Computed values

1. diamond-cubic Ge (space group Fd3̄m), substitutional aluminum impurity, at the measured lattice, charge -1, atom: Ge with 1 Al at 2.44 Å and 3 Ge at 2.44 Å, 2.4 Å from the defect: DFT-r2SCAN Bader charge of Ge (ground state) -0.47 e, change in the Bader charge of Ge (from the perfect crystal) -0.47 e